Calculated properties

We ran r2SCAN+rVV10 on the reaction Si-H* + SiMe3(NMe2) → Si-SiMe3* + HNMe2 (ligand exchange on a hydrogen-ended surface) on Si0.5Ge0.5(100)(2×1)-H with all dimer atoms singly H-terminated (1.22 nm² cell) (remark: not checked against measurements; one random arrangement of the alloy) and found that its E_ads before reaction (negative = bound) is -0.45 eV, its reaction energy from separated reactants to separated products is 0.09 eV, its reaction energy from separated reactants to adsorbed products, before desorption is -0.22 eV and its desorption energy of the volatile product is 0.30 eV.

We ran r2SCAN+rVV10 on a C atom (bonded to O and 2 C; one of 4 alike) of gaseous bis(acetylacetonato)tin (Sn(acac)2) (isolated molecule) and found that its C–O bond length is 1.26 angstrom, its C-C bond length (min) is 1.41 angstrom and its largest bond length d(C–C) is 1.50 angstrom.

We ran DFT-r2SCAN on an extra F atom in amorphous WSi2 (in one cell, at the most stable site, with nearby atoms Si 1.68, Si 2.22, W 2.81 Å away, without zero-point energy) (remark: not checked against measurements; a cell of the glass isn't fully settled; a learned potential made the glass) and found that its E_sol (most stable site, per atom, vs. F2 gas) is -2.15 eV.

We ran transition-state theory on ωB97M-V//r2SCAN+rVV10 with a CCSD(T) cluster correction on the reaction SiH2Cl* + H* → SiH2* + HCl(g) (elimination from an adsorbed fragment; the group's Cl leaves with the other site's H, and its Si atom bonds to that site) at two bonded surface atoms (Si-SiH2Cl and Si-H) on otherwise H-terminated Si(110) (1.25 nm² cell) (remark: not checked against measurements; a lower path may exist) and found that its log10 k (k in s⁻¹) at 400 °C is -10.3, its log10 k (k in s⁻¹) at 600 °C is -4.9, its log10 k (k in s⁻¹) at 800 °C is -1.5 and its log10 k (k in s⁻¹) at 1000 °C is 0.9.

When the reaction Al-O + HF → Al-F + H-O of one molecule with one Al-O bond in amorphous Zr2Al2O7 (at one 1.76 Å bond picked for a low product, with the attacked Al bonded to 4 O, and the leaving O to 3 Al at angles of 116° and 141° to the bond) is calculated with PBE0-D3(BJ) on r2SCAN+rVV10 geometries (remark: a learned potential made the glass), the theoretical supercell bandgap at the Γ point prior to insertion of the molecule is 6.10 eV.

We ran harmonic transition-state theory on RPBE//rev-vdW-DF2 on the reaction Ta((CH3)3CN)* → Ta* + (CH3)3CN* on N-terminated ε-TaN(10-11) (remark: no saddle, and the path may rise further) and found that its log10 kf(200 °C) in s⁻¹ is 1.9, its log10 kf(300 °C) in s⁻¹ is 3.8, its log10 kf(400 °C) in s⁻¹ is 5.2 and its log10 of the reverse reaction rate per site in s⁻¹ at unit coverages and 300 °C is 6.4.

We ran PBEsol on r2SCAN geometries on interstitially incorporated Ru in amorphous Zr2Al2O7 (charge 0, mean over cells) (remark: not checked against measurements; a learned potential made the glass) and found that its migration energy barrier to a distance of 10 Å, referenced to the lowest site is 2.71 eV.

When the intermediate structure of parallel bilayer MoSe2 halfway between the AbA BcB and AbA CaC configurations (under a vertical pressure of 2 GPa, sites lettered from the bottom, anions in capitals) is calculated with DFT (LDA) (remark: not checked against measurements), the H − H(AbA BcB) is 35.85 meV per unit cell and the vertical distance between the nearest atomic planes of adjacent layers is 2.975 angstrom.